DFT results

[r2SCAN+SOC] Ta2Al3 in Fdd2, (100) surface, 6.8 Å film (remark: doubtful: it includes the strain energy of another functional's geometry): surface energy = 1.77 J/m²
[HSE06] rhombohedral CuO2Br(11-20) surface in R-3m, #166, 7.9-Å-thick slab (remark: doubtful: it includes the strain energy of another functional's geometry): surface energy = 0.30 J/m²
[rev-vdW-DF2] cubic MoMnFeAl(110) surface in F-43m, #216, 6.1-Å-thick slab (remark: doubtful: it includes the strain energy of another functional's geometry): surface energy = 2.85 J/m²
[MACE-MPA-0 (machine-learned potential)] rhombohedral Ta3WC3(11-20) surface in R3m, #160, 4.6-Å-thick slab: surface energy = 2.79 J/m²